{"formula": "4H-carborundum", "case": "substitutional Cl impurity at the C site, 4H polytype, charge +1, Cs symmetry, atom: the defect's Cl, with 4 Si as neighbours", "xc": "HSE06 at r2SCAN's lattice", "remark": "the ground state's spin is unsure", "largest wavenumber from the one-atom partial Hessian (rest of the 96-site supercell frozen, one k-point) [cm-1]": 294}
{"formula": "hydroxylated m-HfO2(-111) with 2.3 terminal and 2.3 bridging OH groups per nm²", "case": "band of the antisymmetric C-H stretch of CH3 bonded to C (3 modes per cell) at the reacting site after the step O-H* + GaEt3 → O-GaEt2* + C2H6, computational cell 1.3 nm² in area", "xc": "r2SCAN+rVV10", "remark": "such values missed their lab check in r2SCAN+rVV10; the product may have lower forms", "harmonic freq. (intensity-weighted avg.) [cm-1]": 3068, "anharmonic frequency (Morse estimate) [cm-1]": 2936, "harmonic wavenumber after deuteration (H → D) [cm-1]": 2271}